[r2SCAN] diffusion of the pair of substitutional Mg and a vacancy on Si sites along the (011) twin boundary in MnP-type NiSi (remark: not checked against measurements): defect formation energy at the boundary minus that of the same defect in bulk NiSi = -0.36 eV